According to HSE06, a substitutional technetium impurity in cubic diamond (C) (charge 0, spin 1/2, about D2d symmetry, nucleus: C with 4 C at 1.54 to 1.56 Å, 2.96 Å from the atom with the most spin, mean of 8 alike) has a smallest-magnitude principal component of the carbon-13 HFC tensor of 0.25 MHz, a ¹³C hyperfine principal value A$_{2}$ (intermediate in magnitude) of -1.71 MHz, a largest-magnitude principal component of the carbon-13 HFC tensor of -1.83 MHz and a core-polarization contribution to the ¹³C isotropic hyperfine coupling constant of 0.15 MHz.